Simulation summary

crystal & symmetry & system & method & remark & result \\
\hline
HfZrO$_4$ & #7 & Al replacing Zr next to the O vacancy, polar orthorhombic phase, Hf and Zr in alternate (001) planes, charge +2, spin 1/2, on the O site with 2 Hf and 2 Zr at a mean 2.19 Å, about C1 symmetry, nucleus: O with 2 Zr at 2.04 to 2.29 Å and 1 Hf at 2.07 Å, 2.61 Å from the atom with the most spin & DD-PBE0 on HSE06 geometries & - & isotropic part of the ¹⁷O hyperfine tensor -15.3 MHz; electron–nuclear dipolar coupling constant T for ¹⁷O (A∥ = A$_{iso}$ + 2T) -12.1 MHz; electric quadrupole interaction constant eQV_zz/h of O-17 1.65 MHz; integrated spin magnetization in the atom's Voronoi volume 0.069 electrons \\
amorphous In-Zn oxide (In:Zn = 1:3) & - & In atom (bonded to 5 O; 3.96 Å from the defect) at interstitial H (charge -1; as H on metal; nearest metals Zn at 1.6 Å, Zn at 1.9 Å, In at 2.7 Å, Zn at 2.9 Å and Zn at 2.9 Å) & DFT-r2SCAN & not checked against measurements; a learned potential made the glass; usually not the lowest form at this charge; includes a lasting rearrangement of the glass; without the cell's charged background, about 0.2 eV higher per unit of positive charge; with the core hole its sign may differ & initial-state contribution to the In 1s binding energy shift from the average over In atoms in the defect-free film 0.49 eV; defect-induced initial-state shift in the In 1s binding energy of the same atom 0.06 eV \\
the gas-phase dissociative ionization e⁻ + CF2ICF2I → CF2I⁺ + CF2I + 2 e⁻ & - & parent molecule: tetrafluoro-1,2-diiodoethane & r2SCAN-D4//ωB97X-D3(BJ) & - & thermodynamic energy threshold E$_{thr}$ at 0 K 11.43 eV \\
bare Ru(0001) & - & reaction RuCp2 → C10H9Ru* + H* (by C-H scission; RuCp2 = bis(cyclopentadienyl)ruthenium) at a full inhibitor layer of trimethoxy(propyl)silane (bound by Si(nPr)(OMe)3 → SiC6H15O3* + ½ H2; 1.9 per nm²), 1.57 nm² cell, gas at 10 Pa & transition-state theory on optB88-vdW//r2SCAN+rVV10 & not checked against measurements; assumes that the H is carried off; the inhibitors move aside, over an unknown barrier; with estimated vibrations & lg(r$_{net}$ / s⁻¹) per site, competing pathways excluded, T = 150 °C -4.0; lg(r$_{net}$ / s⁻¹) per site, competing pathways excluded, T = 250 °C -3.3; lg(r$_{net}$ / s⁻¹) per site, competing pathways excluded, T = 350 °C -2.8 \\
single O_ad on clean W$_2$N(001) (β-Mo$_2$N type, tetragonal) & - & - & RPBE & not checked against measurements; the surface is metastable, as it has a lower form & adsorption energy referenced to the isolated gas-phase atom (negative if bound) -6.260 eV \\
the reaction Mo(C2H5)Cp2Cl* → MoCp2Cl* + C2H5* on Mo(110) & - & - & r2SCAN+rVV10//rev-vdW-DF2 & the same calculation in rev-vdW-DF2 missed its lab check; a lower path, on which other bonds change too, may exist & E$_a$ from the adsorbed reactant 0.91 eV \\
α-quartz SiO$_2$ & - & F replacing O next to the Si vacancy, charge 0, spin 1/2, about C1 symmetry, nucleus: O with 1 Si at 1.65 Å, with the most spin & r2SCAN on HSE06 geometries & - & electric quadrupole interaction constant eQV_zz/h of O-17 -15.3 MHz; integrated spin magnetization in the atom's Voronoi volume 0.900 electrons \\
iridium adatom on rhodium (100) & - & - & transition-state theory on RPBE with r2SCAN+rVV10's prefactor & the same calculation in r2SCAN+rVV10 missed its lab check on barriers; functionals disagree on its spin & adatom hop rate per path along the easy diffusion direction at 25 °C 1.4e-06 s⁻¹; adatom hop rate per path along the easy diffusion direction at 100 °C 0.0064 s⁻¹; adatom hop rate per path along the easy diffusion direction at 250 °C 94 s⁻¹; adatom hop rate per path along the easy diffusion direction at 400 °C 19000 s⁻¹ \\
AlMe2(OiPr) adsorbed on fluorinated wurtzite ZnO(10-10), with 11.9 F per nm² & - & coverage 0.75 per nm², reacted: split into AlC3H7OF (with F from the surface, on F, O and Zn) and C2H6 (unbound), 2 Al-C bonds opened and 1 C-C bond formed & rev-vdW-DF2//r2SCAN+rVV10 & not checked against measurements; electrons probably enter the slab's conduction band, so it's sensitive to the cell and method; counts from the monomer, though the vapour can be largely dimers; the surface is metastable, as it has a lower form; other products may be lower & E$_{ads}$ for reactive adsorption from the gas phase (negative if exothermic) -3.21 eV \\
melt-quenched amorphous InGaZnO$_4$ (quench rate 270 K/ps) & - & O atom (bonded to 2 In and 1 Zn; 3.76 Å from the defect) at interstitial H (charge -1; as a hydroxyl; nearest metals Ga at 2.3 Å, Ga at 2.6 Å, In at 2.9 Å, Ga at 2.9 Å and Zn at 3.0 Å) & DFT-r2SCAN & such values missed their lab check; a learned potential made the glass; metals trap two of the electrons, and in HSE06 such forms are almost never as stable as charge +1; includes a lasting rearrangement of the glass & oxygen-17 quadrupolar coupling C_Q 5.66 MHz; electric-field-gradient (EFG) asymmetry η 0.17 \\
hafnon (HfSiO$_4$) & - & Hf vacancy next to a H interstitial, charge -1, C1 symmetry, atom: the defect's H, with 1 O as neighbours & DFT-r2SCAN & further local modes may be missing & ω$_E$ (stiffest axis, all other atoms clamped) 3416 cm-1; second-highest vibrational wavenumber from the single-atom partial Hessian (all other atoms frozen) 873 cm-1; Einstein-oscillator wavenumber ν̃_E for one atom vibrating along its axis of smallest force constant in an otherwise rigid lattice 575 cm-1 \\
Si & #227 & recoiling Si atom, PKA bonded to 4 Si, 144-atom supercell, T = 0 K, recoil about 3° off [221] and 19° from the direction to a bonded neighbor, impact parameter 0.8 Å with the Si atom 2.2 Å ahead, single trajectory at a PKA energy of 15.7 eV & r2SCAN molecular dynamics & - & distance between the recoiling atom and its original site 3.27 fs into the recoil 0.34 Å; distance between the recoiling atom and its original site 5.54 fs into the recoil 0.56 Å; distance between the recoiling atom and its original site 8.06 fs into the recoil 0.77 Å; distance between the recoiling atom and its original site 11.22 fs into the recoil 0.98 Å; distance between the recoiling atom and its original site 16.68 fs into the recoil 1.17 Å; distance between the recoiling atom and its original site 24.25 fs into the recoil 1.35 Å \\
CH3C(CH)O adsorbed on Co(0001) & - & - & rev-vdW-DF2 & this method missed its lab check & formation energy relative to CH$_4$(g), H$_2$O(g) and H$_2$(g) 2.56 eV \\
amorphous Si:H at 10 at.% H concentration (cell composition H$_{12}$Si$_{108}$) & - & reaction Si-Si + H2O → Si-OH + H-Si of one molecule with one Si-Si bond, at one 2.45 Å bond picked for a low transition state, with the attacked Si bonded to 1 H and 3 Si, and the leaving Si to 4 Si at angles of 109°, 119° and 122° to the bond & r2SCAN+rVV10 & a learned potential made the glass; some cells of the glass have a lower form & ΔE$_{ZPE}$ (free gas + empty glass → pre-reactive complex) 0.03 eV; zero-point vibrational energy (ZPVE) correction to the saddle-point energy relative to the free molecule and the gas-free glass 0.01 eV \\
the reaction 4 Al(CH3)3(g) + 1/2 [ScI3]2(g) → Al3Sc(s) + AlI3(g) + 6 C2H6(g) & - & - & r2SCAN+rVV10//rev-vdW-DF2 & this method missed its lab check, putting depositions too far uphill & ΔE$_{rxn}$ (electronic) -3.42 eV; ΔG$_{rxn}$ (200 °C, each gas at 1 bar) -3.09 eV; ΔG$_{rxn}$ (300 °C, each gas at 1 bar) -3.11 eV; ΔG$_{rxn}$ (400 °C, each gas at 1 bar) -3.11 eV \\
zinc blende Al0.83Sc0.17N with Ga on 50% of the cation sites & - & stress-free, one quasi-random Ga24Al16Sc8N48 cell & HSE06 on r2SCAN+rVV10 geometries & this method missed its lab check & calculated bandgap (counting any defect levels) 4.17 eV \\
free-standing (001) slab of monoclinic (P21/c) HfO$_2$ with 6 cation layers & - & 2 HCl(ads) per side per cell, cell area 26 Å² & one-shot HSE06 on r2SCAN+rVV10 orbitals and geometries & this method missed its lab check; sensitive to the arrangement of H; the k-mesh can miss a band edge & mean bulk-based ionization potential (IP) of the top and bottom surfaces 9.69 eV \\
theta-Al$_2$O$_3$ & - & Al vacancy, charge 0, spin 3/2, on the Al site with 4 O at a mean 1.77 Å, about C2 symmetry, nucleus: Al with 6 O at 1.82 to 1.95 Å, part of the defect, 3.58 Å from the atom with the most spin & DD-PBE0 on HSE06 geometries & the ground state is unsure; the isotropic part lacks core polarization & ²⁷Al isotropic hyperfine coupling constant -9.23 MHz; ²⁷Al dipolar hyperfine coupling b (A$_∥$ = a$_{iso}$ + 2b) 0.39 MHz \\
gaseous Mo(iPrCp)2 & - & name: bis(isopropylcyclopentadienyl)molybdenum & B2GP-PLYP-D3(BJ)//ωB97X-D3(BJ) & - & vertical IP 5.78 eV \\
a shorted capacitor of tetragonal (P4mm) BaTiO3 (001) between RuO2-ended SrRuO3(001) electrodes & - & 17 cation planes thick, ending in BaO, cubic perovskite SrRuO3 strained to fit the film, abrupt single-domain model, with Sr in place of all the outermost cations at its top interface, polarized toward the top interface, at the interface that the polarization points away from & r2SCAN+rVV10 & not checked against measurements & distance between the film's outermost cation plane and the first electrode plane 2.06 Å; intralayer buckling of the electrode's 1st layer 0.09 Å; Bader charge per unit area of the electrode half nearer the interface -1.12 e/nm²; mean Bader charge q$_{Bader}$ of the film's outermost O -1.17 e; signed distance from the film's outermost cation plane to its outermost oxygen atom (outward positive) 0.03 Å \\
the gas-phase ion-pair formation e⁻ + AsCl2(NEtMe) → AsCl2⁻ + NEtMe⁺ (rearranged) + e⁻ & - & - & r2SCAN-D4//ωB97X-D3(BJ) & not checked against measurements; a ground state's spin is unsure & thermodynamic energy threshold E$_{thr}$ at 0 K 6.07 eV \\
β-Ga$_2$O$_3$ & - & O self-interstitial next to the O self-interstitial, charge +1, spin 1/2, about C1 symmetry, nucleus: O with 1 O at 1.43 Å and 2 Ga at 1.89 to 1.94 Å, 2.46 Å from the atom with the most spin & r2SCAN on HSE06 geometries & this charge is never the stable one & electric quadrupole interaction constant eQV_zz/h of O-17 -15.3 MHz; integrated spin magnetization in the atom's Voronoi volume 0.027 electrons \\
monoclinic Hf$_{0.5}$Zr$_{0.5}$O$_2$, space group P21/c, with Ge substituted on 6.25% of the cation sublattice & - & in-plane cell vectors of the polar phase's (111) plane scaled by 0% biaxial strain, own orientation of lowest energy, one special quasi-random Hf$_{15}$Zr$_{15}$Ge$_2$O$_{64}$ cell & r2SCAN+rVV10 & the monoclinic phase is strongly distorted & cell volume normalized per cation site 34.97 Å3; σ$_∥$ (mean in-plane stress, tensile positive) 3.8 GPa \\
electron-induced loss of a singly charged hydrogen cation from gas-phase InH$_2$(AsH$_3$) leaving neutral InH(AsH$_3$) and 2 free electrons & - & - & B2GP-PLYP-D3(BJ)//ωB97X-D3(BJ) & not checked against measurements & thermodynamic energy threshold E$_{thr}$ at 0 K 14.99 eV \\
O vacancy near the HfO$_2$/SiO$_2$/Si$_{0.75}$Ge$_{0.25}$(001) interface (Si$_{0.75}$Ge$_{0.25}$ strained to Si) & - & 0.1 Å into the amorphous SiO2 from interface 1, the upper (001) face of Si0.75Ge0.25 against SiO2, at a site bonded to 2 Si & DFT-r2SCAN & one site in one model; one charge is only metastable; the same calculation in HSE06 missed its lab check & ε(0/-1) − E$_{VBM}$, Si$_{0.75}$Ge$_{0.25}$ 2.49 eV; ε(0/-2) − E$_{VBM}$, Si$_{0.75}$Ge$_{0.25}$ 1.74 eV; ε(-1/-2) − E$_{VBM}$, Si$_{0.75}$Ge$_{0.25}$ 1.00 eV \\
one H atom on free-standing monolayer h-BN with a four-atom hole (one N and its three neighbours) whose 6 rim atoms are replaced by O & - & - & rev-vdW-DF2 on r2SCAN+rVV10 geometries & r2SCAN+rVV10 missed the one such barrier measured; partly strain, at r2SCAN+rVV10's lattice constant & activation energy for crossing the sheet from the site where it lands 0.14 eV; energy at the permeation saddle point (free-atom limit taken as zero) 0.07 eV; energy relative to ½ H2 (at the transition state for passing through) 2.49 eV; energy relative to an adatom on the pristine sheet (at the transition state for passing through) 0.14 eV \\
a-InGaZnO (In:Ga:Zn = 3:1:2) & - & H atom (neighbours In at 1.86 Å (which has 4 O), In at 2.01 Å (5 O); nearest O at 2.75 and 2.77 Å) at an O vacancy holding two H (charge +1; as two H on metals; the missing O was bonded to 2 In, 1 Ga and 1 Zn; nearest metals In at 2.1 Å, In at 2.1 Å, Ga at 2.3 Å, Zn at 2.8 Å and Ga at 3.3 Å) & DFT-r2SCAN & a learned potential made the glass; this form is never the stable one in HSE06 & integrated s spin density within the atom's PAW sphere 0.001 electrons \\
TaC & #225 & cleavage on the (111) plane, interlayer spacing 1.29 Å at the cut, C termination on one face and Ta on the other & RPBE on rescaled r2SCAN geometries & not checked against measurements & Griffith work of fracture after relaxation in a 1×1 in-plane cell (both fracture surfaces together) 7.64 J/m²; unrelaxed cleavage energy (total for both faces) 8.98 J/m²; critical stress σ$_c$ for rigid cleavage, estimated at the r²SCAN peak-stress opening 63.7 GPa \\
Ti,C-codoped wurtzite AlN with 2.08% of the cation sites occupied by Ti and 2.08% of the anion sites by C & - & no applied stress, one SQS realization with cell contents Al$_{47}$TiCN$_{47}$ & r2SCAN+rVV10 & - & ε$_⊥$^S (static, E ⊥ c) 7.92; ε$_{33}$^S (static) 9.59 \\
FeSi-type RuSi & #198 & O replacing Si & r2SCAN with HSE06 band edges & a further charge may be stable; this method missed its lab check & only thermodynamically stable charge state 0.00 e \\
a-InGaZnO (In:Ga:Zn = 2:1:2) & - & O atom (bonded to 2 In and 2 Zn; 3.30 Å from the defect) at an O vacancy holding one H (charge -1; as H on metal; the missing O was bonded to 2 In and 2 Zn; nearest metals In at 2.2 Å, In at 2.2 Å, Zn at 2.5 Å, Zn at 2.9 Å and Zn at 3.0 Å) & DFT-r2SCAN & such values missed their lab check; a learned potential made the glass; it may ionize in a larger cell; metals trap two of the electrons, and in HSE06 such forms are almost never as stable as charge +1; includes a lasting rearrangement of the glass & oxygen-17 quadrupolar coupling C_Q 2.31 MHz; electric-field-gradient (EFG) asymmetry η 0.19 \\
gas-phase reaction CoCl3 → CoCl2 + Cl & - & - & PBE0-D3(BJ) & - & reaction enthalpy for bond cleavage at 298 K 187.7 kJ/mol; ΔS of reaction at T = 298 K and p = 1 bar 112 J/(mol K) \\